Calculated properties

r²SCAN run on AgIr2Sc3 (P4/mmm, #123) finished: average Bader volume of Sc = 10.3 Å^3, average Bader volume of Ir = 25.1 Å^3, average Bader volume of Ag = 25.2 Å^3
r²SCAN run on La2ZnGe3 (Pmm2) finished: average Bader volume of La = 23.8 Å^3, average Bader volume of Zn = 19.5 Å^3, average Bader volume of Ge = 24.2 Å^3
r²SCAN run on LaMg4Ag (P-62m) finished: average Bader volume of La = 28.5 Å^3, average Bader volume of Mg = 18.3 Å^3, average Bader volume of Ag = 45.1 Å^3
r2SCAN+U run on NbCrCa2O6 (I4/m, #87) finished: average Bader volume of Ca = 11.8 Å^3, average Bader volume of Cr = 7.4 Å^3, average Bader volume of Nb = 8.6 Å^3, average Bader volume of O = 12.6 Å^3
r²SCAN run on NbV2Rh (P42/mmc) finished: average Bader volume of Nb = 14.4 Å^3, average Bader volume of V = 11.7 Å^3, average Bader volume of Rh = 21.0 Å^3
r²SCAN run on AuCu5Sc6 (Cmmm, #65) finished: average Bader volume of Sc = 11.5 Å^3, average Bader volume of Cu = 22.2 Å^3, average Bader volume of Au = 28.8 Å^3
r²SCAN run on Pd3RhB2 (Pm, #6) finished: average Bader volume of Rh = 15.6 Å^3, average Bader volume of Pd = 15.5 Å^3, average Bader volume of B = 6.4 Å^3
r²SCAN run on In2AgMgSc4 (R-3m, #166) finished: average Bader volume of Sc = 13.6 Å^3, average Bader volume of Mg = 10.7 Å^3, average Bader volume of Ag = 29.1 Å^3, average Bader volume of In = 40.1 Å^3
r²SCAN run on GaZn2NiLa (Imm2, #44) finished: average Bader volume of La = 22.0 Å^3, average Bader volume of Ni = 17.1 Å^3, average Bader volume of Zn = 17.3 Å^3, average Bader volume of Ga = 18.4 Å^3
r²SCAN run on Ag2Cu4La3 (C2/m, #12) finished: average Bader volume of La = 23.1 Å^3, average Bader volume of Cu = 20.0 Å^3, average Bader volume of Ag = 24.8 Å^3
r²SCAN run on CoMnCrSi (F-43m, #216) finished: average Bader volume of Cr = 10.7 Å^3, average Bader volume of Mn = 10.5 Å^3, average Bader volume of Co = 11.9 Å^3, average Bader volume of Si = 13.8 Å^3
r2SCAN+rVV10 run on BaMnBiF (P4/nmm) finished: average Bader volume of Ba = 25.8 Å^3, average Bader volume of Mn = 17.4 Å^3, average Bader volume of Bi = 42.0 Å^3, average Bader volume of F = 15.2 Å^3